DFT results

[r²SCAN] monoclinic Zr₄Co₂In₄Sn (#10) (remark: metallic, and in good metals electrons carry most of the heat): ratio of bulk modulus to shear modulus = 1.62, longitudinal acoustic velocity = 4.83 km s⁻¹, speed of sound (transverse waves) = 2.81 km s⁻¹, average acoustic velocity = 3.12 km s⁻¹, Debye temperature = 340 K, theoretical minimum κL = 0.78 W/m-K
[r²SCAN] tetragonal V₅Mn₄Ir (#123) (remark: metallic, and in good metals electrons carry most of the heat): ratio of bulk modulus to shear modulus = 1.36, longitudinal acoustic velocity = 5.22 km s⁻¹, speed of sound (transverse waves) = 3.18 km s⁻¹, average acoustic velocity = 3.51 km s⁻¹, Debye temperature = 440 K, theoretical minimum κL = 1.1 W/m-K
[r²SCAN] monoclinic Ca₃Au₂Sn₂ (#12) (remark: metallic, and in good metals electrons carry most of the heat): ratio of bulk modulus to shear modulus = 1.99, longitudinal acoustic velocity = 3.54 km s⁻¹, speed of sound (transverse waves) = 1.94 km s⁻¹, average acoustic velocity = 2.16 km s⁻¹, Debye temperature = 215 K, theoretical minimum κL = 0.46 W/m-K
[r2SCAN+U] CuFe2(AsO4)2(OH)2 (P-1): ratio of bulk modulus to shear modulus = 1.58, longitudinal acoustic velocity = 5.48 km s⁻¹, speed of sound (transverse waves) = 3.21 km s⁻¹, average acoustic velocity = 3.56 km s⁻¹, Debye temperature = 477 K, theoretical minimum κL = 1.3 W/m-K
[r²SCAN] monoclinic Pb₂As₃O₆Br (#11): ratio of bulk modulus to shear modulus = 2.12, longitudinal acoustic velocity = 2.81 km s⁻¹, speed of sound (transverse waves) = 1.51 km s⁻¹, average acoustic velocity = 1.69 km s⁻¹, Debye temperature = 188 K, theoretical minimum κL = 0.45 W/m-K
[r2SCAN+U] Bi2NiO6 (Pnnm): ratio of bulk modulus to shear modulus = 1.92, longitudinal acoustic velocity = 4.75 km s⁻¹, speed of sound (transverse waves) = 2.63 km s⁻¹, average acoustic velocity = 2.93 km s⁻¹, Debye temperature = 370 K, theoretical minimum κL = 1.0 W/m-K
[r²SCAN] tetragonal Ba₂TaNb₄O₉ (#123) (remark: metallic, and in good metals electrons carry most of the heat): ratio of bulk modulus to shear modulus = 1.65, longitudinal acoustic velocity = 6.82 km s⁻¹, speed of sound (transverse waves) = 3.95 km s⁻¹, average acoustic velocity = 4.38 km s⁻¹, Debye temperature = 550 K, theoretical minimum κL = 1.5 W/m-K
[r2SCAN+rVV10] orthorhombic Al₄SnTe₇ (#31): ratio of bulk modulus to shear modulus = 1.62, longitudinal acoustic velocity = 2.93 km s⁻¹, speed of sound (transverse waves) = 1.70 km s⁻¹, average acoustic velocity = 1.89 km s⁻¹, Debye temperature = 174 K, theoretical minimum κL = 0.34 W/m-K